La2Ni2Sn in #71 was studied in r2SCAN+rVV10+SOC, where its atomic volume equals 21.9 Å3/atom.
Within PET-OMAD-S+D3(BJ) (machine-learned potential), Na2YBiTe4 in #10 (remark: without LO-TO splitting) is found to have an ω_max(Γ) of 179 cm^-1.